Simulation summary

Crystal; System; Functional; Remark; Result
4H-SiC:P (P63mc, [P] = 1.3×10²¹ cm⁻³, 2.78% of C sites); neutral dopant in a periodic supercell, hexagonal site with 4 Si neighbors, undoped r2SCAN lattice parameters, 3m site symmetry, without SOC; TASK on r2SCAN geometries; "not checked against measurements; another form is close in energy, and other methods may prefer it"; EF − EC (undoped host with the same number of electrons in jellium) 0.433 eV
β-phase Ga2O3 (C2/m) doped on Ga sites to Si/(Si + Ga) = 1.67 at.% (6.3×10²⁰ Si atoms/cm³); uncharged dopants in a regular array, each next to 4 oxygen atoms, r2SCAN lattice as before doping, SOC ignored; r²SCAN; not checked against measurements; Fermi level relative to the conduction band minimum 0.833 eV
bulk InAs (F-43m) in which 1.56% of the indium sites are occupied by tin (impurity density 2.8×10²⁰ cm⁻³); ordered doping with neutral centers, lattice parameters constrained to undoped r2SCAN+rVV10 values, excluding spin-orbit coupling; TASK on r2SCAN geometries; "not checked against measurements; the Fermi level is uncertain; the sampled k-points may miss some valleys"; Fermi level relative to the conduction band minimum 1.129 eV
β-Ga2O3 (C2/m) with Ce on 4.17% of the Ga sites (1.6×10²¹ cm⁻³); periodic array of neutral dopants, site beside 6 O, at the undoped r2SCAN lattice, site symmetry m, no spin-orbit coupling; LAK on r2SCAN geometries; "not checked against measurements; dopant states pin the Fermi level, so the carrier count is an estimate"; "Fermi level relative to the conduction band minimum in the rigid-band model of the undoped host with the same number of electrons 0.364 eV; rigid-band density of states at the Fermi level of the undoped host at the same electron concentration 7.2e+20 per eV per cm³"
SnO2 (P42/mnm) with a substitutional chlorine concentration of 1.1×10²¹ cm⁻³ (2.08% of the oxygen positions); periodic neutral dopants on C2v sites, pristine r2SCAN cell, no SOC; TASK on r2SCAN geometries; "not checked against measurements; another form is close in energy, and other methods may prefer it"; Fermi level relative to the conduction band minimum 1.204 eV
InGaZnO4 (space group R3m) doped with 1.4×10²¹ cm⁻³ W on 11.1% of the Zn sites; Ga and Zn ordered into separate layers, periodic C1h impurity centers in the neutral charge state, lattice vectors from r2SCAN before doping, SOC off; TASK on r2SCAN geometries; not checked against measurements; "Fermi level relative to the conduction band minimum in the rigid-band model of the undoped host with the same number of electrons 1.793 eV; rigid-band density of states at the Fermi level of the undoped host at the same electron concentration 3.1e+21 per eV per cm³"
O-doped GaN (P63mc, 2.08% of N sites substituted, 9.2×10²⁰ cm⁻³); neutral dopants on a regular lattice, r2SCAN cell of the dopant-free crystal, SOC off; TASK on r2SCAN geometries; not checked against measurements; "Fermi level relative to the conduction band minimum in the rigid-band model of the undoped host with the same number of electrons 1.155 eV; rigid-band density of states at the Fermi level of the undoped host at the same electron concentration 1.6e+21 per eV per cm³"
S-substituted InAs (F-43m, As-site dopant fraction 6.25%, dopant concentration 1.1×10²¹ cm⁻³); ordered doping with neutral centers, lattice parameters constrained to undoped r2SCAN+rVV10 values, excluding spin-orbit coupling; HSE06 on r2SCAN geometries; "not checked against measurements; the sampled k-points may miss some valleys"; Fermi level relative to the conduction band minimum 1.500 eV
bulk GaAs (F-43m) in which 1.56% of the arsenic sites are occupied by tellurium (impurity density 3.4×10²⁰ cm⁻³); neutral dopants on a regular lattice, r2SCAN cell of the dopant-free crystal, SOC off; LAK on r2SCAN geometries; "not checked against measurements; the sampled k-points may miss some valleys"; EF − EC (undoped host with the same number of electrons in jellium) 0.479 eV
In2O3 (Ia-3) with Zr on 6.25% of the In sites (1.9×10²¹ cm⁻³); periodic array of neutral dopants, site beside 6 O, at the undoped r2SCAN lattice, site symmetry 2, no spin-orbit coupling; HSE06 on r2SCAN geometries; "not checked against measurements; another form is close in energy, and other methods may prefer it"; "Fermi level relative to the conduction band minimum in the rigid-band model of the undoped host with the same number of electrons 1.708 eV; rigid-band density of states at the Fermi level of the undoped host at the same electron concentration 2.3e+21 per eV per cm³"
Ge (Fd-3m) doped with 1.56 at.% substitutional As (6.8×10²⁰ cm⁻³); periodic dopants in charge state q = 0, undoped lattice parameters from r2SCAN, w/o SOC, CB edge taken as Ec(L); HSE06 on r2SCAN geometries; not checked against measurements; "Fermi level relative to the conduction band minimum in the rigid-band model of the undoped host with the same number of electrons 0.401 eV; rigid-band density of states at the Fermi level of the undoped host at the same electron concentration 4.5e+21 per eV per cm³"
Sb-substituted SiGe (F-43m, Si-site dopant fraction 6.25%, dopant concentration 1.5×10²¹ cm⁻³); periodically doped ordered alloy, neutral impurities, r2SCAN cell parameters from before doping, excluding SOC; r²SCAN; not checked against measurements; "Fermi level relative to the conduction band minimum in the rigid-band model of the undoped host with the same number of electrons 0.359 eV; rigid-band density of states at the Fermi level of the undoped host at the same electron concentration 6.9e+21 per eV per cm³"